r2SCAN gives an O atom (bonded to 2 In and 1 Ga at 1.83 to 2.24 Å) in amorphous InGaZnO4 generated with a cooling rate of 270 K/ps (undefected host, quenched structure no. 2) (remark: such values missed their lab check; a learned potential made the glass) a ¹⁷O quadrupolar coupling constant C_Q of 4.94 MHz and a quadrupolar asymmetry parameter ηQ of 0.65.